Computed values

According to r2SCAN meta-GGA, Ga6Mg5 (Cmmm) has a calculated band gap of 0.0 eV.

At the r2SCAN+rVV10 level, Fr4HfTe4 (I-42m) shows an electron effective mass of 1.00 m_e.

According to r2SCAN meta-GGA, Pt2Si2Y (P4/nmm) has a resistivity times mean free path along worst axis of 20.2 ×10⁻¹⁶ Ω m².

According to r2SCAN+rVV10, C38H12F10N4 (P-1) has a mean Bader basin volume (C) of 9.2 Å³, a mean Bader basin volume (H) of 6.4 Å³, a mean Bader basin volume (N) of 12.8 Å³ and a mean Bader basin volume (F) of 16.1 Å³.

At the r2SCAN meta-GGA level, In2MgSc5 (Amm2) shows a mean Bader basin volume (Sc) of 17.7 Å³, a mean Bader basin volume (Mg) of 10.3 Å³ and a mean Bader basin volume (In) of 42.2 Å³.

At the r2SCAN meta-GGA level, CuSeO4 (P21/m) shows an elastic constant (C44) of 27.3 GPa, an elastic constant (C55) of 36.0 GPa, an elastic constant (C66) of 44.7 GPa, an elastic constant (C15) of 5.3 GPa, an elastic constant (C25) of 8.2 GPa and an elastic constant (C35) of 24.8 GPa.

At the r2SCAN meta-GGA level, NbPt5Zn4 (P4/mmm) shows a states at Fermi level with spin-orbit coupling of 0.31 per eV per atom and a cohesive energy with spin-orbit coupling of 4.42 eV/atom.

According to r2SCAN meta-GGA, CuPdRhSe4 (Imma) has a mean Bader basin volume (Cu) of 15.7 Å³, a mean Bader basin volume (Pd) of 15.5 Å³, a mean Bader basin volume (Rh) of 15.2 Å³ and a mean Bader basin volume (Se) of 23.4 Å³.